Calculated properties

crystal; space group; method; result
SrPdZnSi2; I-4m2; r²SCAN; "distance between nearest silicon atoms 2.42 Å; closest Pd–Si contact distance 2.52 Å; closest Zn–Si contact distance 2.52 Å; closest Sr–Si contact distance 3.24 Å"
MnFe3Ir12; P4/mmm, tetragonal; r²SCAN; atomic volume 13.8 Å³ per atom
CsNp(AsO4)2; P-3, trigonal; r²SCAN; "closest As–O contact distance 1.63 Å; closest Np–O contact distance 2.14 Å; closest Cs–O contact distance 3.25 Å"
Pr2Ta2O7Cl2; C2/m, monoclinic; r²SCAN; "elastic shear modulus 63.0 GPa; Young's modulus (Y) 164 GPa; Poisson's ratio 0.30; ρ 7.08 g/cm³; bulk modulus 134 GPa; Ranganathan–Ostoja-Starzewski anisotropy index 0.81"